{"compound": "Pb2SnTiO6", "space_group": "No. 225", "method": "DFT (PBEsol)", "hole mass (harmonic mean over directions) [m_e]": 0.526}
{"compound": "In2ScBN4", "space_group": "R3m", "method": "r2SCAN meta-GGA", "hole mass (harmonic mean over directions) [m_e]": 0.564}
{"compound": "ordered CoPTe0.625Se0.375", "space_group": "No. 1", "system": "biaxially strained by -2% in the (001) plane", "method": "DFT (PBEsol)", "remark": "doubtful: the cell isn't fully relaxed", "hole mass (harmonic mean over directions) [m_e]": 0.417, "energy relative to the unstrained cell [meV/atom]": 14.75, "mean in-plane stress, positive in tension [GPa]": -7.910}
{"compound": "As5P", "system": "ultrathin sheet, biaxially strained in plane by +0.75%", "method": "DFT-LDA", "remark": "doubtful: the gap is so narrow that the bands may be inverted", "hole mass (harmonic mean over directions) [m_e]": 0.097}
{"compound": "Al4As3Sb", "space_group": "R3m", "method": "LAK", "hole mass (harmonic mean over directions) [m_e]": 0.282}
{"compound": "LaSH", "space_group": "No. 187", "method": "DFT (PBEsol)", "hole mass (harmonic mean over directions) [m_e]": 0.404}
{"compound": "Li2CdPbO4", "space_group": "P2/m", "method": "WC", "hole mass (harmonic mean over directions) [m_e]": 1.053}
{"compound": "KCuBi2O2Se2", "space_group": "P-4m2", "method": "LAK", "remark": "doubtful", "hole mass (harmonic mean over directions) [m_e]": 0.948}
{"compound": "α-HgS", "system": "[1-100], [11-20] shear strain component = +4.5%", "method": "MS0", "hole mass (harmonic mean over directions) [m_e]": 1.032}
{"compound": "C14H10Ga2Cl4O4", "space_group": "P-1", "method": "r2SCAN+D3(BJ)", "remark": "doubtful", "hole mass (harmonic mean over directions) [m_e]": 6.978}
{"compound": "Lu2TaN3O", "space_group": "No. 71", "method": "r2SCAN meta-GGA", "hole mass (harmonic mean over directions) [m_e]": 0.277}
{"compound": "TlNO2", "space_group": "No. 152", "system": "under biaxial strain of +2.4% in the (0001) plane, other dimensions fixed", "method": "DFT (PBEsol)", "remark": "doubtful", "hole mass (harmonic mean over directions) [m_e]": 1.580}
{"compound": "CdAl2Te4", "space_group": "No. 111", "method": "DFT-LDA", "hole mass (harmonic mean over directions) [m_e]": 0.551, "shear modulus (Hill average) [GPa]": 17.97, "Young's modulus (Hill average) [GPa]": 46.43, "elastic constant C11 [GPa]": 54.97, "elastic constant C12 [GPa]": 37.71}
{"compound": "KAgHgS2", "space_group": "No. 12", "method": "DFT-LDA", "remark": "doubtful", "hole mass (harmonic mean over directions) [m_e]": 0.193}
{"compound": "ordered Hg0.125Cd0.375Zn0.5Te", "space_group": "No. 160", "system": "[0001], [1-100] shear strain component = +2.4%", "method": "DFT (PBEsol)", "hole mass (harmonic mean over directions) [m_e]": 0.122, "energy relative to the unstrained cell [meV/atom]": 0.915, "shear stress [GPa]": 0.390}
{"compound": "ordered Cd0.25Mg0.75S0.625Te0.375", "space_group": "No. 156", "method": "r2SCAN meta-GGA", "hole mass (harmonic mean over directions) [m_e]": 0.384}
{"compound": "Y3Ta2N5O2", "space_group": "No. 139", "method": "rMS-RPBEl", "remark": "doubtful", "hole mass (harmonic mean over directions) [m_e]": 0.892}
{"compound": "MgLa2SnO6", "space_group": "No. 148", "method": "SCAN", "remark": "doubtful", "hole mass (harmonic mean over directions) [m_e]": 1.662}
{"compound": "ordered Ga0.625Al0.375Se0.625S0.375", "space_group": "No. 156", "system": "pressure: 6 GPa", "method": "r2SCAN+D3(BJ)", "hole mass (harmonic mean over directions) [m_e]": 0.428}
{"compound": "K4Ag3AuZr2S8", "space_group": "No. 5", "system": "+1.6% [001] uniaxial strain, lateral dimensions fixed", "method": "r2SCAN meta-GGA", "remark": "doubtful", "hole mass (harmonic mean over directions) [m_e]": 0.781}
{"compound": "Mg5HgS4Se2", "space_group": "P3m1", "method": "DFT (PBEsol)", "hole mass (harmonic mean over directions) [m_e]": 0.444, "median energy of the optical transitions [eV]": 5.956}
{"compound": "ordered RuSi0.75Ge0.25", "space_group": "No. 146", "method": "TASK", "remark": "doubtful: the gap is so narrow that the bands may be inverted", "hole mass (harmonic mean over directions) [m_e]": 1.122}
{"compound": "SnSc2Se4", "space_group": "No. 166", "method": "DFT-LDA", "hole mass (harmonic mean over directions) [m_e]": 0.564}
{"compound": "Ba2BiNbO6", "space_group": "No. 12", "method": "MGGAC", "remark": "doubtful", "hole mass (harmonic mean over directions) [m_e]": 0.402}